When the CH2C(CH2)O + O → CH2C(CH)O + OH reaction with all species adsorbed on Cu(111) is calculated with rev-vdW-DF2 (remark: not checked against measurements), the ΔEr (each adsorbed species calculated separately) is 0.49 eV.

We ran HSE06 on an aluminum interstitial defect (Al(i)) in sphalerite ZnTe (remark: this charge state isn't settled) and found that its minimum Al–Zn interatomic distance in charge state -1 is 2.50 Å.

When random substitution of zirconium by aluminum in ZrAl (Cmcm) (c = 6.2/100 per lattice site, or 12% relative to Zr sites only) is calculated with LDA on PBEsol geometries, the N(EF) is 0.66 states/(eV atom).

When the reaction Al-O + H2O → Al-OH + H-O of one molecule with one Al-O bond in amorphous MgAl2O4 (mean over 3 typical bonds) is calculated with r²SCAN+rVV10 (remark: this method missed its lab check on reaction energies; a learned potential made the glass; the search is unsure in glasses with a metal; many such bonds gave no path; at some sites the attacked bond doesn't fully break; at some sites it includes a lasting rearrangement of the glass), the ΔE_rxn (vs. free molecule + empty glass, negative = favourable) is 0.28 eV.